DFT results

According to r2SCAN+rVV10, Rb3Sc2CrTe6 (C2/m) has an absolute difference between majority- and minority-spin VBM energies of 0.07 eV and an opposite-spin conduction band edge above the CBM of 0.35 eV.